- CaY2O4 (space group Cmcm): r2SCAN mean Ca Bader volume 12.2 Å^3, mean Y Bader volume 12.4 Å^3, mean O Bader volume 15.4 Å^3